Simulation summary

r2SCAN predicts that rhenium at the coincidence-lattice interface of molybdenum (110) with the (0001) face of β-phase Si3N4 (energetically preferred site, 1.05 nm² of interface per solute atom, 15:2 surface cells matched at 19.5°, mismatch strain of 3.6% and 1.5% taken up by Si3N4) (remark: an idealized interface, with no sites tried inside the Si3N4) has a distance between the rhenium solute and its closest silicon neighbor of 2.43 Å, a distance between the rhenium solute and its closest molybdenum neighbor of 2.52 Å, a distance between the rhenium solute and its closest nitrogen neighbor of 3.20 Å, a q_Bader of the Re solute of -0.83 e, a Hirshfeld magnetic moment on the Re solute atom of 0.00 Bohr magnetons and a V_Vor(Re solute) of 15.1 Å3.